{"formula": "BaSrSc4S4Se4", "sg": "C222", "xc": "vdW-DF3-opt1", "remark": "doubtful: the cell and its end members may not have kept one structure", "excess enthalpy over a mechanical mixture of Cccm BaSc2S2Se2 and Cccm SrSc2S2Se2 [meV per atom]": 0.956}